DFT results

Formula; Symmetry; System; Method; Theoretical E_g [eV]; observed
trigonal HfZrSnO6; No. 156; -; PBEsol; 2.48; -
rhombohedral CaGa2PbO6; No. 148; 3 GPa; HSE06; 3.76; -
cubic barium titanium oxide; -; -; WC; 1.80; band gap = 3.41 eV (thermal gap from high-temperature equilibrium conductivity (above 600 C), conductivity minimum vs PO2)
monoclinic SnPtSe4; No. 12; -; LDA (VWN); 0.00; -
monoclinic SnSiGe2O8; No. 10; +3.38% [001]/[010] shear strain; HSE06@PBE; 3.20; -
In5GaPAs5; P3m1; -; HSE03; 0.31; -
rutile-type zirconium oxide; -; -0.5% isotropic strain within the (001) plane; PBEsol; 3.60; unstrained ZrO2 (phase not stated): band gap = 5.8 eV
orthorhombic LaGe2NbO6; No. 38; -; r2SCAN; 3.44; -